First-principles data

scalar-relativistic MP2 run on single gas-phase pair of neutral Nb and Pd atoms, head-on impact, CM-frame energies, lowest electronic state obtained (remark: not checked against measurements) finished: distance of closest approach at 1 eV = 1.720 Å, distance of closest approach at 3 eV = 1.665 Å, distance of closest approach at 10 eV = 1.541 Å, distance of closest approach at 30 eV = 1.364 Å, distance of closest approach at 300 eV = 0.912 Å, distance of closest approach at 3000 eV = 0.4844 Å
scalar-relativistic CCSD(T) run on single gas-phase pair of neutral Sc and Nb atoms, head-on impact, CM-frame energies, lowest electronic state obtained (remark: not checked against measurements) finished: distance of closest approach at 1000 eV = 0.572 Å
scalar-relativistic LDA run on single gas-phase pair of neutral P and Cl atoms, head-on impact, CM-frame energies, lowest electronic state obtained (remark: not checked against measurements) finished: distance of closest approach at 1000 eV = 0.4272 Å, distance of closest approach at 3000 eV = 0.2627 Å
scalar-relativistic CCSD(T) run on single gas-phase pair of neutral Ne and Zn atoms, head-on impact, CM-frame energies, lowest electronic state obtained (remark: not checked against measurements) finished: distance of closest approach at 1 eV = 2.006 Å, distance of closest approach at 3 eV = 1.649 Å, distance of closest approach at 10 eV = 1.335 Å, distance of closest approach at 30 eV = 1.096 Å, distance of closest approach at 100 eV = 0.853 Å, distance of closest approach at 300 eV = 0.623 Å
scalar-relativistic r²SCAN run on single gas-phase pair of neutral Zn and Cd atoms, head-on impact, CM-frame energies, lowest electronic state obtained (remark: not checked against measurements) finished: distance of closest approach at 1000 eV = 0.623 Å, distance of closest approach at 3000 eV = 0.4513 Å
scalar-relativistic LDA run on single gas-phase pair of neutral Cl and Se atoms, head-on impact, CM-frame energies, lowest electronic state obtained (remark: not checked against measurements) finished: distance of closest approach at 1 eV = 1.631 Å, distance of closest approach at 3 eV = 1.572 Å, distance of closest approach at 10 eV = 1.442 Å, distance of closest approach at 30 eV = 1.258 Å, distance of closest approach at 100 eV = 1.003 Å, distance of closest approach at 300 eV = 0.745 Å
scalar-relativistic MP2 run on single gas-phase pair of neutral Al and Cr atoms, head-on impact, CM-frame energies, lowest electronic state obtained (remark: not checked against measurements) finished: distance of closest approach at 1 eV = 1.950 Å, distance of closest approach at 3 eV = 1.772 Å, distance of closest approach at 300 eV = 0.656 Å, distance of closest approach at 1000 eV = 0.4324 Å, distance of closest approach at 3000 eV = 0.2831 Å
scalar-relativistic LDA run on single gas-phase pair of neutral P and Ag atoms, head-on impact, CM-frame energies, lowest electronic state obtained (remark: not checked against measurements) finished: distance of closest approach at 1000 eV = 0.544 Å, distance of closest approach at 3000 eV = 0.3716 Å
scalar-relativistic PBE0 run on an isolated pair of neutral Be and Si atoms, lowest electronic state found, head-on collision, by centre-of-mass energy (remark: not checked against measurements) finished: distance of closest approach at 1 eV = 1.580 Å, distance of closest approach at 3 eV = 1.467 Å, distance of closest approach at 10 eV = 1.226 Å, distance of closest approach at 30 eV = 0.910 Å, distance of closest approach at 100 eV = 0.621 Å, distance of closest approach at 300 eV = 0.4233 Å
scalar-relativistic ωB97M-V run on single gas-phase pair of neutral Ge and Nb atoms, head-on impact, CM-frame energies, lowest electronic state obtained (remark: not checked against measurements) finished: distance of closest approach at 1 eV = 1.853 Å, distance of closest approach at 3 eV = 1.763 Å, distance of closest approach at 10 eV = 1.590 Å, distance of closest approach at 30 eV = 1.366 Å, distance of closest approach at 100 eV = 1.094 Å, distance of closest approach at 300 eV = 0.844 Å
scalar-relativistic MP2 run on single gas-phase pair of neutral Sc and Fe atoms, head-on impact, CM-frame energies, lowest electronic state obtained (remark: not checked against measurements) finished: distance of closest approach at 100 eV = 0.876 Å, distance of closest approach at 300 eV = 0.689 Å, distance of closest approach at 1000 eV = 0.504 Å, distance of closest approach at 3000 eV = 0.337 Å
scalar-relativistic PBE0 run on single gas-phase pair of neutral Li and Zr atoms, head-on impact, CM-frame energies, lowest electronic state obtained (remark: not checked against measurements) finished: distance of closest approach at 1000 eV = 0.3105 Å, distance of closest approach at 3000 eV = 0.1783 Å